First-principles data

With vdW-DF3-opt1, we obtain for HgMgZn<sub>2</sub>Te<sub>4</sub> [No. 6] a volume per atom of 31 Å³ per atom.